Task: estimate the PBEsol result for the (110) facet of NiCr4V5 (No. 123) (4.1 Å thick film).
Answer: surface formation energy 3.03 J m-2

Q: What does WC give for the (100) facet of Ru2CaAs2 (No. 139) (4.2 Å thick film) (remark: doubtful: it includes the strain energy of another functional's geometry)?
A: The surface formation energy is 1.52 J m-2.

Task: estimate the PBEsol result for the (11-20) facet of Au4SrBa (No. 191) (9.5 Å thick film).
Answer: surface formation energy 0.79 J m-2

Q: What does PBEsol give for the (11-20) facet of CuCoRu2 (No. 187) (3.9 Å thick film)?
A: The surface formation energy is 2.87 J m-2.